formula & space group & system & method & remark & result \\
\hline
Cs$_2$AgCuBr$_6$ & I4/mmm & under biaxial strain of +3% in the (001) plane, other dimensions fixed & GGA-PBEsol & - & strain energy 8.298 meV atom⁻¹; mean in-plane normal stress in the tension-positive convention 1.336 GPa \\
CaTiP₂O₈ & C2/m & (100)-plane biaxial strain: +3.6%, cell clamped out of plane & r²SCAN & doubtful: two programs disagree under PBEsol & strain energy 20.73 meV atom⁻¹ \\
CaPb$_3$Ge$_2$O$_8$ & C2 & ε_[010] = +1%, uniaxial & r²SCAN & - & strain energy 0.501 meV atom⁻¹; axial stress under uniaxial loading (tensile positive) 1.036 GPa \\
SiSn & P$\bar{3}$m1 & uniaxial strain ∥ [11$\bar{2}$0]: +2%, transverse dimensions constant & HSE & - & strain energy 4.192 meV atom⁻¹; axial stress under uniaxial loading (tensile positive) 2.482 GPa \\
cubic Mn$_3$Ga & Fm$\bar{3}$m & +1% equibiaxial strain in (111) & GGA-PBEsol & - & strain energy 2.413 meV atom⁻¹; mean in-plane normal stress in the tension-positive convention 3.551 GPa \\
Ta$_7$Pt$_6$ & R$\bar{3}$m & ε_[11$\bar{2}$0] = -1%, uniaxial & EAM (force field) & - & strain energy 0.768 meV atom⁻¹; axial stress under uniaxial loading (tensile positive) -1.404 GPa \\
KO & Cmce & ε_[100] = +0.75%, uniaxial & PET-MAD-S 1.6+D3(BJ) (machine-learned potential) & - & strain energy 0.184 meV atom⁻¹; axial stress under uniaxial loading (tensile positive) 0.429 GPa \\
sinoite (Si$_2$N$_2$O) & - & [100]–[010] shear strain: +1.2% & SevenNet-0 (machine-learned potential) & - & strain energy 0.396 meV atom⁻¹; shear stress τ 0.869 GPa \\